Task: estimate the unimolecular rate theory on r2SCAN-D4//PBE0-D3(BJ) result for gaseous Ir(EtCp)(cod) (10 Pa in 100 Pa of N2, cod: 1,5-cyclooctadiene) (remark: the same calculation in ωB97M-V missed its lab check on main-group rates; faster routes may be missing).
Answer: log k upper limit (base 10, k in s⁻¹) for total one-step unimolecular decomposition at 100 °C -22.2, log k upper limit (base 10, k in s⁻¹) for total one-step unimolecular decomposition at 200 °C -13.5, log k upper limit (base 10, k in s⁻¹) for total one-step unimolecular decomposition at 300 °C -7.7, log k upper limit (base 10, k in s⁻¹) for total one-step unimolecular decomposition at 400 °C -3.7 and temperature where the upper bound to the summed rate of one-step unimolecular decomposition pathways equals 0.01 s⁻¹ 450 °C